{"formula": "In4GaBAs6", "sg": "P1", "case": "Si substituting for B, 1 in 4", "xc": "r2SCAN", "calculated highest occupied to lowest unoccupied eigenvalue gap [eV]": 0.000}
{"formula": "Pt₂Ni₁₂Si₇", "sg": "P6̄", "xc": "SevenNet-l3i5 (machine-learned potential)", "formation energy from the elements [eV/atom]": -0.56}